Simulation summary

* monoclinic GeSi₂ (Cm, #8), neutral silicon monovacancy (V_Si) (site 8 of 8), Ge-rich case, periodic cell with 36 atoms: DFT-PBEsol (remark: doubtful) energy of formation 2.73 eV
* NbGeSb (P4/nmm), (100) surface, 3.7 Å film: DFT-PBE (remark: doubtful: it includes the strain energy of another functional's geometry) surface energy γ 1.37 J/m2
* WO3 (Cmcm), Ta substituting for W, 1 in 8: DFT-PBE lattice parameter along the a axis 5.507 Å, b 5.524 Å, cell parameter along the c axis 7.601 Å, mean dopant–neighbour distance over the 6 closest atoms 1.992 Å, relative change in volume per atom 0.530 %
* tetragonal In₂AsP (P4̄m2, #115): DFT-HSE06 (remark: doubtful: it includes the strain energy of another functional's geometry) enthalpy of mixing ΔH_mix from the F4̄3m end members InAs and InP 5.943 meV per atom